{"compound": "wz-CoO(0001) with 5.7 bridging OH nm⁻², as a model of the native oxide on cobalt", "system": "reaction HfCl4 → HfCl3* + Cl* at a full inhibitor layer of 3-hexyne (bound by hexyne + H* → C6H11*; 2.8 per nm²), less one molecule per cell,, surface cell area 1.40 nm², p = 10 Pa", "method": "transition-state theory on rev-vdW-DF2//r2SCAN+rVV10", "remark": "not checked against measurements; the product can fall back, so it assumes a further step that takes 1 s; this method nearly closes the oxide's gap; with estimated vibrations", "log10 of the net rate per site in s⁻¹, ignoring competing reactions (150 °C)": 0.3, "log10 of the net rate per site in s⁻¹, ignoring competing reactions (250 °C)": 0.4, "log10 of the net rate per site in s⁻¹, ignoring competing reactions (350 °C)": 0.6}
{"compound": "bare (0001) face of ruthenium", "system": "reaction C12H28NSi* → CH2* + C11H26NSi* at a full inhibitor layer of (dimethylamino)dimethyl(octyl)silane (bound by SiMe2(nOct)(NMe2) → SiC12H28N* + ½ H2; 1.9 per nm²), A = 1.57 nm² per cell", "method": "transition-state theory on rev-vdW-DF2//r2SCAN+rVV10", "remark": "r2SCAN+rVV10 missed its lab check on layers' densities and losses; faster ways of decomposing weren't searched; some of the layer's molecules broke further as it was packed; the product can fall back, so it assumes a further step that takes 1 s; the products may lie far above their lowest places; the reference surface relaxed to a lower form; with estimated vibrations", "log10 of the net rate per site in s⁻¹, ignoring competing reactions (150 °C)": 0.4, "log10 of the net rate per site in s⁻¹, ignoring competing reactions (250 °C)": 0.3, "log10 of the net rate per site in s⁻¹, ignoring competing reactions (350 °C)": 0.2, "log10 of the net rate per site in s⁻¹, ignoring competing reactions (450 °C)": 0.1}
{"compound": "Mo(110)-(2×1)-O (0.5 ML, threefold hollow sites)", "system": "reaction HfCp(NMe2)3 → Hf(NMe2)3* + C5H5* (HfCp(NMe2)3 = (cyclopentadienyl)tris(dimethylamido)hafnium), surface cell area 1.12 nm², p = 10 Pa", "method": "transition-state theory on r2SCAN+rVV10", "remark": "this method missed its lab check on sticking probabilities; a higher saddle may lie on the way; crowded by its periodic images; the product can fall back, so it assumes a further step that takes 1 s; the saddle may be that of another motion; with estimated vibrations", "log10 of the net rate per site in s⁻¹, ignoring competing reactions (150 °C)": 0.2, "log10 of the net rate per site in s⁻¹, ignoring competing reactions (250 °C)": 1.4, "log10 of the net rate per site in s⁻¹, ignoring competing reactions (350 °C)": 0.5, "log10 of the net rate per site in s⁻¹, ignoring competing reactions (450 °C)": -0.7}
{"compound": "Si(100)-(2×1), with one OH and one H on each dimer, and every OH on the same side of the row", "system": "reaction O-H* + MoCl5 → O-MoCl4* + HCl, 1.18 nm² cell, gas at 10 Pa", "method": "transition-state theory on optB88-vdW//r2SCAN+rVV10", "remark": "r2SCAN+rVV10 missed its lab check on sticking probabilities; a lower, reacted state exists; includes a surface proton's move; other bonds change too", "log10 of the net rate per site in s⁻¹, ignoring competing reactions (150 °C)": 4.2, "log10 of the net rate per site in s⁻¹, ignoring competing reactions (250 °C)": 4.1, "log10 of the net rate per site in s⁻¹, ignoring competing reactions (350 °C)": 4.1, "log10 of the net rate per site in s⁻¹, ignoring competing reactions (450 °C)": 4.1}
{"compound": "native-oxide model for ruthenium consisting of a disordered RuO2 layer on Ru(0001) with 3.8 OH per square nanometre", "system": "reaction C4H12NOSi* + H* → C4H13NOSi at a full inhibitor layer of bis(dimethylamino)dimethylsilane (bound by SiMe2(NMe2)2 + H* → SiC4H12N* + C2H7N; 1.9 per nm²), A = 1.57 nm² per cell", "method": "transition-state theory on rev-vdW-DF2//r2SCAN+rVV10", "remark": "r2SCAN+rVV10 missed its lab check on layers' densities and losses; its electronic state is in doubt; one patch of a glass that a learned potential made; the loss may only thin the layer", "log10 of the net rate per site in s⁻¹, ignoring competing reactions (150 °C)": 0.1, "log10 of the net rate per site in s⁻¹, ignoring competing reactions (250 °C)": 3.9, "log10 of the net rate per site in s⁻¹, ignoring competing reactions (350 °C)": 6.5, "log10 of the net rate per site in s⁻¹, ignoring competing reactions (450 °C)": 8.2}
{"compound": "amorphous HfO2 with 6.7 OH per nm²", "system": "reaction [C7H5O2]* + HfCl4 → Cl* + [C7H5O2]HfCl3* at a full inhibitor layer of benzoic acid (bound by PhCOOH + OH* → C7H5O2* + H2O; 5.0 per nm²), less one molecule per cell,, 1.19 nm² cell, gas at 10 Pa", "method": "transition-state theory on rev-vdW-DF2//r2SCAN+rVV10", "remark": "not checked against measurements; an unconfirmed saddle; in the adsorbed product the ligand only bridges to the surface; one patch of a glass that a learned potential made; other bonds change too; the product can fall back, so it assumes a further step that takes 1 s; with estimated vibrations", "log10 of the net rate per site in s⁻¹, ignoring competing reactions (150 °C)": -14.1, "log10 of the net rate per site in s⁻¹, ignoring competing reactions (250 °C)": -14.0, "log10 of the net rate per site in s⁻¹, ignoring competing reactions (350 °C)": -13.9}
{"compound": "amorphous MoO3 with 4.1 OH per nm² (a model of molybdenum's native oxide), carrying the product of Ru(chd)(CO)3 → Ru(chd)(CO)2* + CO", "system": "reaction Ru(chd)(CO)2* + H2 → RuH(chd)(CO)2* + H* (with that H on an atom that held the fragment), surface cell area 1.46 nm², p = 10 Pa", "method": "transition-state theory on r2SCAN+rVV10", "remark": "not checked against measurements; a spin crossing wasn't calculated; one patch of a glass that a learned potential made; the precursor's own reaction is doubtful; the product can fall back, so it assumes a further step that takes 1 s", "log10 of the net rate per site in s⁻¹, ignoring competing reactions (150 °C)": -2.9, "log10 of the net rate per site in s⁻¹, ignoring competing reactions (250 °C)": -3.3, "log10 of the net rate per site in s⁻¹, ignoring competing reactions (350 °C)": -4.4, "log10 of the net rate per site in s⁻¹, ignoring competing reactions (450 °C)": -5.2}
{"compound": "a-Al2O3 with an OH site density of 7.2 sites/nm²", "system": "reaction O-H* + MoCl5 → O-MoCl4* + HCl at a full inhibitor layer of benzoic acid (bound by PhCOOH + OH* → C7H5O2* + H2O; 4.5 per nm²), surface cell area 1.11 nm², p = 10 Pa", "method": "transition-state theory on r2SCAN+rVV10", "remark": "not checked against measurements; from a constrained structure, not a true saddle; one patch of a glass that a learned potential made; the final products' energy is unknown; the slab has a lower form; with estimated vibrations", "log10 of the net rate per site in s⁻¹, ignoring competing reactions (250 °C)": -42.2, "log10 of the net rate per site in s⁻¹, ignoring competing reactions (400 °C)": -33.3, "log10 of the net rate per site in s⁻¹, ignoring competing reactions (550 °C)": -27.7}
{"compound": "amorphous Si3N4, surface groups: 4.3 NH2/nm² + 4.3 NH/nm²", "system": "reaction N-H* + Ru(dmpd)2 → N-Ru(dmpd)* + Hdmpd (Ru(dmpd)2 = bis(2,4-dimethylpentadienyl)ruthenium), surface cell area 1.16 nm², p = 10 Pa", "method": "transition-state theory on rev-vdW-DF2//r2SCAN+rVV10", "remark": "this method missed its lab check on sticking probabilities; an upper limit; its edge-sharing tetrahedra may be unusually reactive; one patch of a glass that a learned potential made; the slab has a lower form", "log10 of the net rate per site in s⁻¹, ignoring competing reactions (150 °C)": -6.4, "log10 of the net rate per site in s⁻¹, ignoring competing reactions (250 °C)": -5.6}
{"compound": "bare (111) face of rhodium", "system": "reaction HfCl4 → HfCl3* + Cl* at a full inhibitor layer of butanethiol (bound by BuSH → C4H9S* + ½ H2; 7.0 per nm²), less one molecule per cell,, surface cell area 0.99 nm², p = 10 Pa", "method": "transition-state theory on optB88-vdW//r2SCAN+rVV10", "remark": "not checked against measurements; from a constrained structure, not a true saddle; its electronic state is in doubt; r2SCAN+rVV10's magnetism here may be an artefact; the final products' energy is unknown; the inhibitors move aside, over an unknown barrier; the reference layer relaxed to a lower form; the top may be a constrained point on the way into the layer; with estimated vibrations", "log10 of the net rate per site in s⁻¹, ignoring competing reactions (150 °C)": -36.2, "log10 of the net rate per site in s⁻¹, ignoring competing reactions (250 °C)": -29.3, "log10 of the net rate per site in s⁻¹, ignoring competing reactions (350 °C)": -24.6}
{"compound": "TiN(111) with a full monolayer of O at the next-layer N lattice sites and 1/3 ML H bonded to O", "system": "reaction O-H* + Ru(PhEt)(Et-chd) → O-Ru(Et-chd)(PhEt·H)* (Ru(PhEt)(Et-chd) = (1-ethyl-1,4-cyclohexadiene)(ethylbenzene)ruthenium), surface cell area 0.93 nm², p = 10 Pa", "method": "transition-state theory on r2SCAN+rVV10", "remark": "this method missed its lab check on sticking probabilities; a higher saddle may lie on the way; a structure isn't fully relaxed; crowded by its periodic images; the path runs on past a lower product; the product can fall back, so it assumes a further step that takes 1 s; with estimated vibrations", "log10 of the net rate per site in s⁻¹, ignoring competing reactions (150 °C)": -16.0, "log10 of the net rate per site in s⁻¹, ignoring competing reactions (250 °C)": -15.4, "log10 of the net rate per site in s⁻¹, ignoring competing reactions (350 °C)": -15.7, "log10 of the net rate per site in s⁻¹, ignoring competing reactions (450 °C)": -15.9}
{"compound": "bare (110) face of tungsten", "system": "reaction MoO2Cl2 → MoOCl2* + O* at a full inhibitor layer of ethanol (bound by EtOH → C2H5O* + ½ H2; 6.7 per nm²), less one molecule per cell,, surface cell area 1.48 nm², p = 10 Pa", "method": "transition-state theory on r2SCAN+rVV10", "remark": "not checked against measurements; from a constrained structure, not a true saddle; other bonds change too; the adsorbed precursor is ionized, so this holds only at about one per cell; the reference layer relaxed to a lower form; the top may be a constrained point on the way into the layer; the top of the way in, as none of the reaction's own was located; with estimated vibrations", "log10 of the net rate per site in s⁻¹, ignoring competing reactions (250 °C)": 4.2, "log10 of the net rate per site in s⁻¹, ignoring competing reactions (400 °C)": 4.1, "log10 of the net rate per site in s⁻¹, ignoring competing reactions (550 °C)": 4.0}
{"compound": "bare cubic TaN(100), distorted", "system": "reaction Mo(cht)(CO)3 → MoC10H8O3* (in which its C bonds to the surface's N; Mo(cht)(CO)3 = tricarbonyl(cycloheptatriene)molybdenum), 1.54 nm² cell, gas at 10 Pa", "method": "transition-state theory on r2SCAN+rVV10", "remark": "this method missed its lab check on sticking probabilities; a structure isn't fully relaxed; its electronic state is in doubt; the adsorbed molecule has a nearly broken bond; the ideal slab's distortion is peculiar to this cell; the product can fall back, so it assumes a further step that takes 1 s; with estimated vibrations", "log10 of the net rate per site in s⁻¹, ignoring competing reactions (150 °C)": -6.1, "log10 of the net rate per site in s⁻¹, ignoring competing reactions (250 °C)": -2.4, "log10 of the net rate per site in s⁻¹, ignoring competing reactions (350 °C)": -1.1, "log10 of the net rate per site in s⁻¹, ignoring competing reactions (450 °C)": -0.9}
{"compound": "methylated amorphous SiO2 (a model of SiOCH), with 2.8 Si-CH3 and 1.4 OH per nm²", "system": "reaction O-H* + Co(iPr-amd)2 → O-Co(iPr-amd)* + HiPr-amd (Co(iPr-amd)2 = bis(N,N'-diisopropylacetamidinato)cobalt) at a full inhibitor layer of (dimethylamino)trimethylsilane (bound by SiMe3(NMe2) + H* → SiC3H9* + C2H7N; 0.7 per nm²), 1.45 nm² cell, gas at 10 Pa", "method": "transition-state theory on rev-vdW-DF2//r2SCAN+rVV10", "remark": "not checked against measurements; from a constrained structure, not a true saddle; its electronic state is in doubt; one patch of a glass that a learned potential made; the slab may have a lower form; with estimated vibrations", "log10 of the net rate per site in s⁻¹, ignoring competing reactions (150 °C)": -2.9, "log10 of the net rate per site in s⁻¹, ignoring competing reactions (250 °C)": -2.9, "log10 of the net rate per site in s⁻¹, ignoring competing reactions (350 °C)": -3.1}
{"compound": "Si0.5Ge0.5(100) with Si-OH and Ge-H on every dimer, zigzagging between the two sides of the row", "system": "reaction O-[C3H9Si]* + Ru(EtCp)2 → O-Ru(EtCp)* + [C3H9Si]EtCp (Ru(EtCp)2 = bis(ethylcyclopentadienyl)ruthenium) at a full inhibitor layer of (dimethylamino)trimethylsilane (bound by SiMe3(NMe2) + H* → SiC3H9* + C2H7N; 3.3 per nm²), surface cell area 1.22 nm², p = 10 Pa", "method": "transition-state theory on rev-vdW-DF2//r2SCAN+rVV10", "remark": "not checked against measurements; from a constrained structure, not a true saddle; one random arrangement of the alloy; the final products' energy is unknown; with estimated vibrations", "log10 of the net rate per site in s⁻¹, ignoring competing reactions (150 °C)": -74.5, "log10 of the net rate per site in s⁻¹, ignoring competing reactions (250 °C)": -60.4, "log10 of the net rate per site in s⁻¹, ignoring competing reactions (350 °C)": -50.8}
{"compound": "bare (0001) face of cobalt", "system": "reaction C5H7O2* + H2O → Hacac + OH* at a full inhibitor layer of acetylacetone (enol) (bound by Hacac → C5H7O2* + ½ H2; 2.7 per nm²), surface cell area 1.47 nm², p = 10 Pa", "method": "transition-state theory on rev-vdW-DF2//r2SCAN+rVV10", "remark": "r2SCAN+rVV10 missed its lab check on layers' densities and losses; a higher saddle may lie on the way; the loss may only thin the layer", "log10 of the net rate per site in s⁻¹, ignoring competing reactions (150 °C)": -4.1, "log10 of the net rate per site in s⁻¹, ignoring competing reactions (250 °C)": -3.1, "log10 of the net rate per site in s⁻¹, ignoring competing reactions (350 °C)": -2.5, "log10 of the net rate per site in s⁻¹, ignoring competing reactions (450 °C)": -2.0}
{"compound": "hydroxylated ZrO2(-111) in the monoclinic phase, with 4.5 bridging OH/nm²", "system": "reaction O-H* + Ru(EtCp)(NC4H4) → O-Ru(NC4H4)* + EtCpH (Ru(EtCp)(NC4H4) = (ethylcyclopentadienyl)(pyrrolyl)ruthenium), surface cell area 1.33 nm², p = 10 Pa", "method": "transition-state theory on HSE06-D3(BJ)//r2SCAN+rVV10", "remark": "r2SCAN+rVV10 missed its lab check on sticking probabilities; a higher saddle may lie on the way; an upper limit", "log10 of the net rate per site in s⁻¹, ignoring competing reactions (150 °C)": -14.0, "log10 of the net rate per site in s⁻¹, ignoring competing reactions (250 °C)": -7.8, "log10 of the net rate per site in s⁻¹, ignoring competing reactions (350 °C)": -4.5, "log10 of the net rate per site in s⁻¹, ignoring competing reactions (450 °C)": -3.8}
{"compound": "bare (100) face of copper", "system": "reaction [C4H9S]* + Ru(EtCp)2 → EtCp* + [C4H9S]Ru(EtCp) (Ru(EtCp)2 = bis(ethylcyclopentadienyl)ruthenium) at a full inhibitor layer of butanethiol (bound by BuSH → C4H9S* + ½ H2; 5.9 per nm²), less one molecule per cell,, surface cell area 1.01 nm², p = 10 Pa", "method": "transition-state theory on r2SCAN+rVV10", "remark": "not checked against measurements; a higher saddle may lie on the way; an inhibitor lifts off the surface, over an unknown barrier; crowded by its periodic images; from a constrained structure, not a true saddle; includes a rearrangement of the surface; the reference layer relaxed to a lower form; the separated products may be too high; the top may be a constrained point on the way into the layer; with estimated vibrations", "log10 of the net rate per site in s⁻¹, ignoring competing reactions (150 °C)": -34.0, "log10 of the net rate per site in s⁻¹, ignoring competing reactions (250 °C)": -27.2, "log10 of the net rate per site in s⁻¹, ignoring competing reactions (350 °C)": -22.8}
{"compound": "bare (111) face of platinum", "system": "reaction Hf(MeCp)2Me(OMe) → C14H19HfO* + H* (by C-H scission; Hf(MeCp)2Me(OMe) = methoxo(methyl)bis(methylcyclopentadienyl)hafnium), surface cell area 1.07 nm², p = 10 Pa", "method": "transition-state theory on rev-vdW-DF2//r2SCAN+rVV10", "remark": "this method missed its lab check on sticking probabilities; assumes that the H is carried off; its electronic state is in doubt; with estimated vibrations", "log10 of the net rate per site in s⁻¹, ignoring competing reactions (150 °C)": 2.9, "log10 of the net rate per site in s⁻¹, ignoring competing reactions (250 °C)": 4.0, "log10 of the net rate per site in s⁻¹, ignoring competing reactions (350 °C)": 3.9, "log10 of the net rate per site in s⁻¹, ignoring competing reactions (450 °C)": 3.5}
{"compound": "hydroxylated hexagonal La2O3(0001) (10.0 OH/nm²)", "system": "reaction MoO2Cl2 → MoO2Cl* + Cl* at a full inhibitor layer of aniline (bound by aniline + OH* → C6H6N* + H2O; 3.3 per nm²), less one molecule per cell,, surface cell area 1.20 nm², p = 10 Pa", "method": "transition-state theory on optB88-vdW//r2SCAN+rVV10", "remark": "not checked against measurements; from a constrained structure, not a true saddle; the product can fall back, so it assumes a further step that takes 1 s; the slab has a lower form; the surface has many forms, and lower ones may exist; with estimated vibrations", "log10 of the net rate per site in s⁻¹, ignoring competing reactions (250 °C)": -1.0, "log10 of the net rate per site in s⁻¹, ignoring competing reactions (400 °C)": -3.6, "log10 of the net rate per site in s⁻¹, ignoring competing reactions (550 °C)": -5.6}
{"compound": "hydroxylated rutile SnO2(110), with 4.7 terminal OH and 4.7 bridging OH per nm²", "system": "reaction O-[C3H9Si]* + Hf(NMe2)4 → O-Hf(NMe2)3* + [C3H9Si]NMe2 (Hf(NMe2)4 = tetrakis(dimethylamido)hafnium) at a full inhibitor layer of (dimethylamino)trimethylsilane (bound by SiMe3(NMe2) + H* → SiC3H9* + C2H7N; 2.3 per nm²), less one molecule per cell,, surface cell area 1.29 nm², p = 10 Pa", "method": "transition-state theory on rev-vdW-DF2//r2SCAN+rVV10", "remark": "not checked against measurements; from a constrained structure, not a true saddle; other bonds change too; sensitive to the slab's thickness; with estimated vibrations", "log10 of the net rate per site in s⁻¹, ignoring competing reactions (150 °C)": -30.4, "log10 of the net rate per site in s⁻¹, ignoring competing reactions (250 °C)": -25.6, "log10 of the net rate per site in s⁻¹, ignoring competing reactions (350 °C)": -22.3}
{"compound": "amorphous WO3 with 4.1 OH per nm² (a model of tungsten's native oxide), carrying the product of O-H* + Ru(acac)2(CO)2 → O-Ru(acac)(CO)2* + Hacac", "system": "reaction Ru(acac)(CO)2* + H2 → RuH(CO)2* + Hacac, surface cell area 1.46 nm², p = 10 Pa", "method": "transition-state theory on optB88-vdW//r2SCAN+rVV10", "remark": "not checked against measurements; a lower path may exist; one patch of a glass that a learned potential made; the precursor's own reaction is doubtful", "log10 of the net rate per site in s⁻¹, ignoring competing reactions (150 °C)": -15.6, "log10 of the net rate per site in s⁻¹, ignoring competing reactions (250 °C)": -12.2, "log10 of the net rate per site in s⁻¹, ignoring competing reactions (350 °C)": -9.9, "log10 of the net rate per site in s⁻¹, ignoring competing reactions (450 °C)": -8.2}
{"compound": "bare (110) face of tantalum", "system": "reaction Hf(NMe2)4 → C8H23HfN4* + H* (by C-H scission; Hf(NMe2)4 = tetrakis(dimethylamido)hafnium), surface cell area 1.23 nm², p = 10 Pa", "method": "transition-state theory on rev-vdW-DF2//r2SCAN+rVV10", "remark": "this method missed its lab check on sticking probabilities", "log10 of the net rate per site in s⁻¹, ignoring competing reactions (150 °C)": 4.1, "log10 of the net rate per site in s⁻¹, ignoring competing reactions (250 °C)": 4.1, "log10 of the net rate per site in s⁻¹, ignoring competing reactions (350 °C)": 4.0, "log10 of the net rate per site in s⁻¹, ignoring competing reactions (450 °C)": 4.0}
{"compound": "product state of Mo(cht)(CO)3 → Mo(cht)(CO)2* + CO on amorphous Ta2O5 with 4.7 OH per nm²", "system": "reaction Mo(cht)(CO)2* + H2 → MoH(CO)2(cht·H)* (with further changes of bonds), surface cell area 1.27 nm², p = 10 Pa", "method": "transition-state theory on ωB97M-V//r2SCAN+rVV10", "remark": "not checked against measurements; a higher saddle may lie on the way; one patch of a glass that a learned potential made; other bonds change too; the product can fall back, so it assumes a further step that takes 1 s; the slab has a lower form", "log10 of the net rate per site in s⁻¹, ignoring competing reactions (150 °C)": -16.6, "log10 of the net rate per site in s⁻¹, ignoring competing reactions (250 °C)": -15.4, "log10 of the net rate per site in s⁻¹, ignoring competing reactions (350 °C)": -14.7, "log10 of the net rate per site in s⁻¹, ignoring competing reactions (450 °C)": -14.2}